* Co2Pt2IrAl in #99: PBEsol polycrystalline transverse sound velocity 2.591 km s⁻¹, θD from the mean sound velocity 366.6 K
* TaAu in #59: PBEsol polycrystalline transverse sound velocity 2.089 km s⁻¹, θD from the mean sound velocity 270.6 K
* Zr2VW in #166: PBEsol polycrystalline transverse sound velocity 2.041 km s⁻¹, θD from the mean sound velocity 260.8 K
* Ga3P2As in Pmn21: PBEsol polycrystalline transverse sound velocity 3.295 km s⁻¹, θD from the mean sound velocity 395.0 K
* BaPt4Au in #187: PET-OMat-S (machine-learned potential) polycrystalline transverse sound velocity 1.972 km s⁻¹, θD from the mean sound velocity 240.7 K
* Zr2NiAl in #25: HSE06 polycrystalline transverse sound velocity 2.551 km s⁻¹, θD from the mean sound velocity 325.1 K
* FrCsBr2Cl2 in #2: PBEsol polycrystalline transverse sound velocity 1.090 km s⁻¹, θD from the mean sound velocity 105.0 K
* AlInB2PAs3 in Cm: PBEsol polycrystalline transverse sound velocity 3.279 km s⁻¹, θD from the mean sound velocity 412.1 K
* ZrSn2SiO8 in #35: r²SCAN polycrystalline transverse sound velocity 4.382 km s⁻¹, θD from the mean sound velocity 650.9 K
* ordered Rb0.5Cs0.5Au2P in #119: PBEsol polycrystalline transverse sound velocity 0.911 km s⁻¹, θD from the mean sound velocity 97.37 K
* ordered Rb0.4Li0.6I in #12: r²SCAN polycrystalline transverse sound velocity 1.354 km s⁻¹, θD from the mean sound velocity 134.9 K
* AlN in #160: PET-OMAD-S (machine-learned potential) polycrystalline transverse sound velocity 5.969 km s⁻¹, θD from the mean sound velocity 901.5 K [observed: AlN (wurtzite, P63mc): transverse speed of sound 6333 m/s, Debye temperature 1150 K]
* AgInGeTeS3 in P1: PBEsol polycrystalline transverse sound velocity 1.736 km s⁻¹, θD from the mean sound velocity 194.8 K
* Mg4N2Se in Cmcm: PBEsol polycrystalline transverse sound velocity 3.909 km s⁻¹, θD from the mean sound velocity 537.3 K
* Ti4Ta4CrMo in #2: MACE-MPA-0 (machine-learned potential) polycrystalline transverse sound velocity 2.075 km s⁻¹, θD from the mean sound velocity 272.1 K
* ordered K0.5Rb0.5HI2 in #97: BEEF-vdW polycrystalline transverse sound velocity 1.169 km s⁻¹, θD from the mean sound velocity 114.1 K